Computed values

Q: What does DFT (PBEsol) give for La3Si2N3O4 (space group I-4m2)?
A: The bulk modulus is 196 GPa.

Q: What does DFT (PBEsol) give for CuPt-ordered Ga2AsSb (space group R3m)?
A: The bulk modulus is 58 GPa.

Q: What does DFT (PBEsol) give for Mn5Fe3N2 (space group I4/mmm) (remark: doubtful)?
A: The bulk modulus is 245 GPa.

Task: estimate the DFT (PBEsol) result for AlBa2SbO6 (space group Fm-3m).
Answer: bulk modulus 161 GPa

Q: What does DFT (PBEsol) give for TaLi3Te4 (space group P-43m)?
A: The bulk modulus is 8 GPa.

Task: estimate the DFT (PBEsol) result for TaMoSi4C6 (space group P3m1).
Answer: bulk modulus 219 GPa

Q: What does PET-OMAD-S (machine-learned potential) give for HfCuGa2 (space group P4/mmm)?
A: The bulk modulus is 118 GPa.

Task: estimate the DFT (PBEsol) result for GaCu2Mn (space group P4/mmm) (remark: not the ground state).
Answer: bulk modulus 149 GPa

Q: What does PET-MAD-S 1.6 (machine-learned potential) give for Y3Sc5N8 (space group R-3m)?
A: The bulk modulus is 169 GPa.

Task: estimate the MACE-MPA-0 (machine-learned potential) result for Mn3Co4Ru2Bi3 (space group Imm2).
Answer: bulk modulus 158 GPa

Task: estimate the PET-OMat-S (machine-learned potential) result for CdSnZn2Te4 (space group C2/m).
Answer: bulk modulus 47 GPa

Q: What does DFT (PBEsol) give for Zr2Ni2Sn (space group Cmmm)?
A: The bulk modulus is 132 GPa.

Q: What does DFT (PBEsol) give for Al3CoMg2 (space group P63/mmc)?
A: The bulk modulus is 89 GPa.

Task: estimate the DFT (r2SCAN) result for CdSn4Te5 (space group I4/m).
Answer: bulk modulus 45 GPa

Task: estimate the DFT (PBEsol) result for Co4NiTa (space group F-43m).
Answer: bulk modulus 242 GPa

Q: What does MACE-MPA-0 (machine-learned potential) give for Cu2AgNi2Pd (space group Cmmm)?
A: The bulk modulus is 108 GPa.

Task: estimate the DFT (PBEsol) result for LiInAs (space group P-3m1).
Answer: bulk modulus 44 GPa

Task: estimate the MACE-MPA-0 (machine-learned potential) result for Mg2AuZn3 (space group R-3m).
Answer: bulk modulus 73 GPa

Q: What does DFT (PBEsol) give for InAgAuPt (space group P42/mmc)?
A: The bulk modulus is 158 GPa.

Task: estimate the hybrid DFT (HSE06) result for Ir2CaSiP (space group I4mm).
Answer: bulk modulus 168 GPa

Q: What does DFT (PBEsol) give for Ag2HgSiS2Se2 (space group Fmm2)?
A: The bulk modulus is 61 GPa.

Q: What does DFT (PBEsol) give for Al4CdRu3 (space group Pmmm)?
A: The bulk modulus is 178 GPa.

Q: What does DFT (PBEsol) give for Cd2ZnBe3S4Se2 (space group P1)?
A: The bulk modulus is 76 GPa.

Task: estimate the DFT (PBEsol) result for SnAg2SrGe (space group Imm2).
Answer: bulk modulus 66 GPa